Simulation summary

optB88-vdW//rev-vdW-DF2 gives the reaction MoF6* → MoF5* + F* on Si-terminated Mo3Si(110) precovered with 5.9 CH3 per nm² (1.35 nm² cell) (remark: the same calculation in rev-vdW-DF2 missed its lab check on clean surfaces' barriers; the layer rearranges into a higher form than its reference, and a lower one may exist; any barrier to entering the layer is left out; DFT didn't follow the whole path) a saddle-point energy with respect to the gaseous reactant of -1.27 eV.